Calculated properties

When orthorhombic SiC (carborundum) (space group Cmmm, orthorhombic) (under +6.75% shear between [010] and [100]) is calculated with DFT (LDA), the elastic strain energy is 2.914 meV per atom and the τ_shear is 1.046 GPa. When antifluorite Na2Se (space group Fm-3m) (+3% uniaxial strain along [001]) is calculated with DFT-PBEsol, the elastic strain energy is 2.673 meV per atom and the uniaxial tensile stress (negative in compression) is 1.165 GPa. We ran PET-OMAD-S (machine-learned potential) on rutile GeO2 (space group P42/mnm) (-0.5% biaxial strain in the (001) plane) and found that its elastic strain energy is 0.541 meV per atom and its ⟨σ∥⟩ (tension positive) is -1.862 GPa. When cubic zinc monosulfide (+1% [111] uniaxial strain, lateral dimensions fixed) is calculated with DFT-PBEsol, the elastic strain energy is 0.693 meV per atom and the uniaxial tensile stress (negative in compression) is 1.418 GPa. When ScGaN2 (space group P3m1) (+3% biaxial strain in the (0001) plane, other dimensions held) is calculated with DFT-PBEsol, the elastic strain energy is 25.08 meV per atom and the ⟨σ∥⟩ (tension positive) is 9.968 GPa. We ran PET-OMat-S (machine-learned potential) on orthorhombic ordered Mg0.5Zn0.5S0.5Se0.5 (space group Pmm2, orthorhombic) (+2.4% isotropic strain within the (010) plane) and found that its elastic strain energy is 8.288 meV per atom and its ⟨σ∥⟩ (tension positive) is 2.309 GPa. When zinc-blende boron monophosphide (space group F-43m, cubic) (+2.4% [111] uniaxial strain, lateral dimensions fixed) is calculated with DFT-PBE, the elastic strain energy is 8.149 meV per atom and the uniaxial tensile stress (negative in compression) is 9.178 GPa. When 2H-metallic silver (+2% [1-100] uniaxial strain) is calculated with CHGNet 0.3.0 (machine-learned potential), the elastic strain energy is 1.114 meV per atom and the uniaxial tensile stress (negative in compression) is 1.034 GPa. We ran GFN1-xTB (tight binding) on ZB gallium monoarsenide (+1.2% [110] uniaxial strain) and found that its elastic strain energy is 0.815 meV per atom and its uniaxial tensile stress (negative in compression) is 0.895 GPa. We ran DFT-r2SCAN on zinc-blende boron nitride (-3% [110] uniaxial strain, lateral dimensions fixed) and found that its elastic strain energy is 17.53 meV per atom and its uniaxial tensile stress (negative in compression) is -32.07 GPa. When bcc molybdenum (under +4.5% shear between [001] and [110]) is calculated with WC (remark: doubtful), the elastic strain energy is 11.30 meV per atom. We ran PET-OMAD-S (machine-learned potential) on LiZnP (space group F-43m) (-2.25% uniaxial strain along [111]) and found that its elastic strain energy is 3.493 meV per atom and its uniaxial tensile stress (negative in compression) is -3.300 GPa.